Compound	Space group	Theory	Remark	Decomposition energy for Zn(s) release [eV per Zn atom]
ZnSnSbP	I212121	r²SCAN+rVV10	the crystal is unstable	-0.15
chalcopyrite zinc silicon phosphide	I-42d, tetragonal	r²SCAN+rVV10	-	1.06